unsupported 6-cation-layer (100) slab cleaved from ferroelectric o-ZrO2 (Pca21), polar axis c, with 3 H2O taken up on each face per 26 Å² cell by r2SCAN+rVV10 (remark: not checked against measurements; some molecules are loosely bound and turn easily; sensitive to the arrangement of H) → average metal–oxygen bond distance for O bonded to 3 cations on the side with the higher vacuum level 2.14 angstrom, avg. O Bader charge (bound to 3 cations, higher-E_vac face) -1.34 e, mean bond distance of OH attached to 1 cation on the side with the higher vacuum level 2.13 angstrom, mean Bader charge on OH coordinated to 1 cation on the higher-vacuum-level side -0.68 e, mean length of the bonds from μ_2-OH to cations on the higher-vacuum-level face 2.16 angstrom, mean Bader charge on OH coordinated to 2 cations on the higher-vacuum-level side -0.68 e